β-Si3N4(0001) (θ_F = 6.0 nm⁻², θ_NH = 6.0 nm⁻²), top Si atom (originally bonded to 3 N and 1 F) carrying 1 C2H5 (the surface has 1 F fewer), A = 1.50 nm² per surface cell
functional: r2SCAN+rVV10
Bader atomic charge of Si: 3.14 e
overall QTAIM (Bader) charge of the ligands: -0.70 e
outward shift of the Si atom: 0.08 Å
shortest bond length between the Si atom and the surface: 1.71 Å
CN of Si to the surface (remaining bonds, excluding ligands): 3